DFT results

crystal & space group & functional & result \\
\hline
La4Bi3Te & Pmmm & r2SCAN+SOC & calculated bandgap 0.00 eV \\
CuIn$_2$Pd$_2$ & P-3m1, trigonal & DFT (PBEsol) & volume 17.8 A^3/atom \\
Al$_3$CuRh$_4$ & R-3m, rhombohedral & PBEsol+DMFT & largest screened d-shell local moment in the paramagnetic phase 0.071 Bohr magnetons; max. d-shell μ$_{inst}$ 1.127 Bohr magnetons; quasi-particle mass in units of the bare band mass 1.097 \\
Ir$_9$MoV$_2$ & P4/mmm, tetragonal & SevenNet-0 (machine-learned potential) & elastic stiffness c44 127.7 GPa; VRH Poisson's ratio 0.364; speed of sound (longitudinal, polycrystalline) 4.811 km s⁻¹; shear sound speed (polycrystalline) 2.224 km s⁻¹; θ$_D$ from elastic constants 306.9 K \\